Computed values

1. CsNaB₂Cl₈ (space group P3̄, trigonal): r2SCAN+rVV10 occupation n_5p per Cs atom 6.0, Cs 5p-band center vs. VBM (occupied states) -5.65 eV, occupation n_2p per B atom 2.1, occupation n_3p per Cl atom 5.3, Cl 3p-band center vs. VBM (occupied states) -1.57 eV
2. Nb4MoMn (space group P4/mmm): r2SCAN meta-GGA occupation n_4d per Nb atom 4.2, Nb 4d-band center vs. E_F (occupied states) -2.08 eV, occupation n_4d per Mo atom 5.3, Mo 4d-band center vs. E_F (occupied states) -2.05 eV, occupation n_3d per Mn atom 5.9, Mn 3d-band center vs. E_F (occupied states) -1.66 eV
3. CsC2N2I3 (space group Pmmn): r2SCAN+rVV10 occupation n_5p per I atom 5.0, I 5p-band center vs. VBM (occupied states) -1.37 eV
4. C₂₈H₃₀N₄O₂S₂ (space group P1̄, triclinic): r2SCAN+rVV10 occupation n_2p per C atom 2.7, C 2p-band center vs. VBM (occupied states) -5.48 eV, occupation n_1s per H atom 0.7, H 1s-band center vs. VBM (occupied states) -5.96 eV, occupation n_2p per O atom 4.7, O 2p-band center vs. VBM (occupied states) -3.71 eV